Calculated properties

Q: What does r2SCAN+rVV10 with HSE06 band edges give for N incorporated on the Se sublattice in triclinic CsSnSe3 (P-1) (atomic position 2i: 0.19, 0.62, 0.61)?
A: The transition level above valence band (0/-1) is 1.51 eV and the transition level below conduction band (0/-1) is 0.39 eV.

Task: estimate the r2SCAN with HSE06 band edges result for Ag vacancy in CaAg2O4 (I41/a).
Answer: transition level above valence band (+3/+2) 0.41 eV, transition level below conduction band (+3/+2) 2.07 eV, transition level above valence band (+2/+1) 1.19 eV, transition level below conduction band (+2/+1) 1.30 eV, transition level above valence band (+1/0) 1.76 eV and transition level below conduction band (+1/0) 0.72 eV